- orthorhombic HfZrTiN3 [Imm2, No. 44], neutral N vacancy (site 1 of 3), calculated in a cell of 30 atoms: DFT (PBE) density of states within about 0.4 eV of the Fermi level 0.422 states/eV per atom
- PbTiSe3 [R3m], Nb substituting for Ti, 14.3% Nb: rev-vdW-DF2 density of states within about 0.4 eV of the Fermi level 0.475 states/eV per atom
- tetragonal RuCuAl4 [I422, No. 97], neutral Ru vacancy, calculated in a cell of 24 atoms: DFT (PBEsol) density of states within about 0.4 eV of the Fermi level 0.440 states/eV per atom
- rhombohedral GaAl3N2As2 [R3m, No. 160], neutral antisite Ga on the As sublattice (next to 4 Al), calculated in a cell of 32 atoms: BLYP density of states within about 0.4 eV of the Fermi level 0.142 states/eV per atom